DFT results

| Formula | System | Theory | Remark | Result |
|---|---|---|---|---|
| SiO2(101) surface (α-cristobalite) bearing 4.9 OH/nm² as single silanols | reaction O-SiH2Me* + O3 → O-SiH2(OOOMe)* (oxidant's insertion; following O-H* + SiH3Me → O-SiH2Me* + H2; the grafted Si is bonded to one O of the surface), 1.63 nm² cell | transition-state theory on r2SCAN+rVV10 | not checked against measurements; a lower path may exist; one determinant describes ozone poorly | lg(r/s⁻¹) per free surface site, gas → TS, 1 Torr, 100 °C -4.3; lg(r/s⁻¹) per free surface site, gas → TS, 1 Torr, 200 °C -3.0; lg(r/s⁻¹) per free surface site, gas → TS, 1 Torr, 300 °C -2.2; lg(r/s⁻¹) per free surface site, gas → TS, 1 Torr, 400 °C -1.6; log₁₀ of the first-order rate constant for reaction from the adsorbed state, in s⁻¹, at 100 °C 2.1; log₁₀ of the first-order rate constant for reaction from the adsorbed state, in s⁻¹, at 200 °C 4.0 |
| slab of Ge(111) whose top-layer atoms are each capped with one H | etch step (*Ge)SiBr3 + HF(g) → *GeH + SiBr3F(g) (HF breaking the last Si-Ge back bond), 1.25 nm² cell | transition-state theory on r2SCAN+rVV10 | this method missed its lab check on barriers | common logarithm of the rate in s⁻¹ per empty site for crossing the barrier from the gas at 1 Torr and 25 °C -22.8; common logarithm of the rate in s⁻¹ per empty site for crossing the barrier from the gas at 1 Torr and 250 °C -11.9; common logarithm of the rate in s⁻¹ per empty site for crossing the barrier from the gas at 1 Torr and 600 °C -6.0; base-10 logarithm of the first-order rate constant in s⁻¹ for reaction of the adsorbed reactant at 25 °C -17.5; base-10 logarithm of the first-order rate constant in s⁻¹ for reaction of the adsorbed reactant at 250 °C -5.2 |
| β-Si3N4(0001) surface with 6.0 NH2/nm² and 6.0 NH/nm² | reaction N-SiH(NMe2)2* + NH2 → N-SiH(NH2)(NMe2)* + NMe2 (ligand's substitution by a radical; following N-H* + SiH(NMe2)3 → N-SiH(NMe2)2* + HNMe2; the grafted Si is bonded to one NH of the surface), 1.50 nm² cell | transition-state theory on r2SCAN+rVV10 | not checked against measurements; a barrierless path may exist | lg(r/s⁻¹) per free surface site, gas → TS, 1 Torr, 100 °C 2.2; lg(r/s⁻¹) per free surface site, gas → TS, 1 Torr, 200 °C 2.1; lg(r/s⁻¹) per free surface site, gas → TS, 1 Torr, 300 °C 2.1; lg(r/s⁻¹) per free surface site, gas → TS, 1 Torr, 400 °C 2.1 |